| Formula | Case | Theory | Remark | Result |
|---|---|---|---|---|
| gaseous Si(NHtBu)2 | name: bis(tert-butylamido)silicon | G0W0@ωB97X-D3(BJ)//ωB97X-D3(BJ) | not checked against measurements | binding energy of occupied level 19 counted down from the HOMO, degenerate levels counted once 22.3 eV; binding energy of occupied level 20 counted down from the HOMO, degenerate levels counted once 23.9 eV; binding energy of occupied level 21 counted down from the HOMO, degenerate levels counted once 24.4 eV; binding energy of occupied level 22 counted down from the HOMO, degenerate levels counted once 27.2 eV; binding energy of occupied level 23 counted down from the HOMO, degenerate levels counted once 27.6 eV |
| gaseous CoCl2(NHMe2) | name: dichloro(dimethylamine)cobalt | G0W0@ωB97X-D3(BJ)//ωB97X-D3(BJ) | not checked against measurements | binding energy of occupied level 19 counted down from the HOMO, degenerate levels counted once 14.6 eV; binding energy of occupied level 20 counted down from the HOMO, degenerate levels counted once 15.1 eV; binding energy of occupied level 21 counted down from the HOMO, degenerate levels counted once 15.3 eV; binding energy of occupied level 22 counted down from the HOMO, degenerate levels counted once 16.6 eV; binding energy of occupied level 23 counted down from the HOMO, degenerate levels counted once 17.2 eV; binding energy of occupied level 24 counted down from the HOMO, degenerate levels counted once 17.3 eV |
| gaseous nOctSH | name: 1-octanethiol | G0W0@ωB97X-D3(BJ)//ωB97X-D3(BJ) | not checked against measurements | binding energy of occupied level 19 counted down from the HOMO, degenerate levels counted once 20.8 eV; binding energy of occupied level 20 counted down from the HOMO, degenerate levels counted once 22.0 eV; binding energy of occupied level 21 counted down from the HOMO, degenerate levels counted once 23.2 eV; binding energy of occupied level 22 counted down from the HOMO, degenerate levels counted once 24.4 eV; binding energy of occupied level 23 counted down from the HOMO, degenerate levels counted once 25.5 eV |
| gaseous SiCl2(NCO) | name: dichloro(isocyanato)silicon | G0W0@ωB97X-D3(BJ)//ωB97X-D3(BJ) | not checked against measurements | binding energy of occupied level 19 counted down from the HOMO, degenerate levels counted once 34.6 eV |
| gaseous IrOF4 | name: tetrafluorooxoiridium | G0W0@ωB97X-D3(BJ)//ωB97X-D3(BJ) | not checked against measurements | binding energy of occupied level 19 counted down from the HOMO, degenerate levels counted once 36.1 eV; binding energy of occupied level 20 counted down from the HOMO, degenerate levels counted once 38.0 eV |
| gaseous AlMe(acac) | name: (acetylacetonato)(methyl)aluminium | G0W0@ωB97X-D3(BJ)//ωB97X-D3(BJ) | not checked against measurements | binding energy of occupied level 19 counted down from the HOMO, degenerate levels counted once 20.0 eV; binding energy of occupied level 20 counted down from the HOMO, degenerate levels counted once 21.2 eV; binding energy of occupied level 21 counted down from the HOMO, degenerate levels counted once 23.2 eV; binding energy of occupied level 22 counted down from the HOMO, degenerate levels counted once 24.5 eV; binding energy of occupied level 23 counted down from the HOMO, degenerate levels counted once 25.3 eV; binding energy of occupied level 24 counted down from the HOMO, degenerate levels counted once 32.3 eV |
| gaseous Hf(iPr)(NMe2)3 | name: tris(dimethylamido)(isopropyl)hafnium | G0W0@ωB97X-D3(BJ)//ωB97X-D3(BJ) | not checked against measurements | binding energy of occupied level 19 counted down from the HOMO, degenerate levels counted once 23.7 eV; binding energy of occupied level 20 counted down from the HOMO, degenerate levels counted once 27.0 eV; binding energy of occupied level 21 counted down from the HOMO, degenerate levels counted once 39.1 eV |
| gaseous GaMe(hfac) | name: (hexafluoroacetylacetonato)(methyl)gallium | G0W0@ωB97X-D3(BJ)//ωB97X-D3(BJ) | not checked against measurements | binding energy of occupied level 19 counted down from the HOMO, degenerate levels counted once 17.1 eV; binding energy of occupied level 20 counted down from the HOMO, degenerate levels counted once 18.2 eV; binding energy of occupied level 21 counted down from the HOMO, degenerate levels counted once 18.7 eV; binding energy of occupied level 22 counted down from the HOMO, degenerate levels counted once 19.9 eV; binding energy of occupied level 23 counted down from the HOMO, degenerate levels counted once 20.8 eV; binding energy of occupied level 24 counted down from the HOMO, degenerate levels counted once 21.7 eV |
| gaseous Ir(OAc)2 | name: bis(acetato)iridium | G0W0@ωB97X-D3(BJ)//ωB97X-D3(BJ) | not checked against measurements | binding energy of occupied level 19 counted down from the HOMO, degenerate levels counted once 17.3 eV; binding energy of occupied level 20 counted down from the HOMO, degenerate levels counted once 18.9 eV; binding energy of occupied level 21 counted down from the HOMO, degenerate levels counted once 24.6 eV; binding energy of occupied level 22 counted down from the HOMO, degenerate levels counted once 30.6 eV; binding energy of occupied level 23 counted down from the HOMO, degenerate levels counted once 33.9 eV |
| gaseous LaCl3(py) | name: trichloro(pyridine)lanthanum | G0W0@ωB97X-D3(BJ)//ωB97X-D3(BJ) | not checked against measurements | binding energy of occupied level 19 counted down from the HOMO, degenerate levels counted once 26.6 eV; binding energy of occupied level 20 counted down from the HOMO, degenerate levels counted once 26.6 eV; binding energy of occupied level 21 counted down from the HOMO, degenerate levels counted once 26.7 eV; binding energy of occupied level 22 counted down from the HOMO, degenerate levels counted once 30.6 eV |
| gaseous Rh(acac)(cod) | name: (acetylacetonato)(1,5-cyclooctadiene)rhodium | G0W0@ωB97X-D3(BJ)//ωB97X-D3(BJ) | not checked against measurements | binding energy of occupied level 19 counted down from the HOMO, degenerate levels counted once 14.1 eV; binding energy of occupied level 20 counted down from the HOMO, degenerate levels counted once 14.3 eV; binding energy of occupied level 21 counted down from the HOMO, degenerate levels counted once 14.7 eV; binding energy of occupied level 22 counted down from the HOMO, degenerate levels counted once 15.0 eV; binding energy of occupied level 23 counted down from the HOMO, degenerate levels counted once 15.4 eV; binding energy of occupied level 24 counted down from the HOMO, degenerate levels counted once 15.8 eV |
| gaseous Co(OAc)2 | name: bis(acetato)cobalt | G0W0@ωB97X-D3(BJ)//ωB97X-D3(BJ) | not checked against measurements | binding energy of occupied level 19 counted down from the HOMO, degenerate levels counted once 16.3 eV; binding energy of occupied level 20 counted down from the HOMO, degenerate levels counted once 16.4 eV; binding energy of occupied level 21 counted down from the HOMO, degenerate levels counted once 16.6 eV; binding energy of occupied level 22 counted down from the HOMO, degenerate levels counted once 16.8 eV; binding energy of occupied level 23 counted down from the HOMO, degenerate levels counted once 16.9 eV; binding energy of occupied level 24 counted down from the HOMO, degenerate levels counted once 18.6 eV |